{"formula": "Cu(CF3C(O)CC(CF3)O)(vtms) adsorbed on Al/Cu-terminated θ-CuAl2(101)", "case": "vtms: vinyltrimethylsilane, SiC5H12", "xc": "rev-vdW-DF2", "remark": "a bond is so stretched that an adsorbate may be little more than its pieces", "shortest copper-copper bond from adsorbate to surface [angstrom]": 2.39, "shortest Cu–Al bond length between adsorbate and surface [angstrom]": 2.68, "shortest O–Al bond length between adsorbate and surface [angstrom]": 1.82, "shortest C–Cu bond length between adsorbate and surface [angstrom]": 2.16, "shortest C–Al bond length between adsorbate and surface [angstrom]": 2.21, "longest Cu-C bond length in the adsorbate [angstrom]": 2.24}